{"compound": "monoclinic Au2Ag3Pd4", "space_group": "C2/m", "system": "Mössbauer signal from 197Au nuclei", "method": "r2SCAN meta-GGA", "gold quadrupole splitting Δ [mm/s]": -0.38, "principal component of the electric field gradient at the gold site [×10²¹ V/m²]": -3.46, "asymmetry parameter of the electric field gradient at Au": 0.46}
{"compound": "orthorhombic Au2Pd3Ca8", "space_group": "Cmmm", "system": "Mössbauer signal from 197Au nuclei", "method": "r2SCAN meta-GGA", "gold quadrupole splitting Δ [mm/s]": -0.72, "principal component of the electric field gradient at the gold site [×10²¹ V/m²]": -6.79, "asymmetry parameter of the electric field gradient at Au": 0.03}
{"compound": "BaAuScTe2Se", "space_group": "Cmcm", "system": "197Au Mössbauer spectrum", "method": "r²SCAN+rVV10", "gold quadrupole splitting Δ [mm/s]": -0.34, "principal component of the electric field gradient at the gold site [×10²¹ V/m²]": -3.17, "asymmetry parameter of the electric field gradient at Au": 0.35}
{"compound": "orthorhombic SnIr2Mg8", "space_group": "Immm", "system": "Mössbauer signal from 193Ir nuclei", "method": "r2SCAN meta-GGA", "iridium quadrupole splitting Δ [mm/s]": -1.53, "principal component of the electric field gradient at the iridium site [×10²¹ V/m²]": -9.82, "asymmetry parameter of the electric field gradient at Ir": 0.26}